Computed values

r2SCAN meta-GGA run on SnSi3 [P-4m2], pressurized to 2 GPa finished: volume = 22.8 A^3/atom
DFT (PBEsol) run on NaNdSe2 [R-3m] finished: volume = 26.3 A^3/atom
r²SCAN+D4 run on LaAgZnAl2 [I-4m2] finished: volume = 20.6 A^3/atom
r2SCAN meta-GGA run on MgCu2SiSeTe3 [Cm], +0.75% biaxial strain in the (001) plane finished: volume = 26.4 A^3/atom